Simulation summary

Calculations on CaGe$_{2}$Ni$_{2}$ (space group I4/mmm) with r2SCAN + Boltzmann transport (remark: this method missed its lab check) yield an electron-phonon resistivity at 295 K along [100] of 19.4 μΩ·cm, an electron-phonon resistivity at 295 K along [001] of 16.4 μΩ·cm and a direction-averaged phonon-limited resistivity at 295 K of 18.3 μΩ·cm.